DFT results

gaseous Nb(O)Me2⁻, triplet, anion of: dimethyloxoniobium / r²SCAN-D4//ωB97X-D3(BJ) (remark: a ground state's spin is unsure) / electronic energy difference (singlet minus triplet): 0.12 eV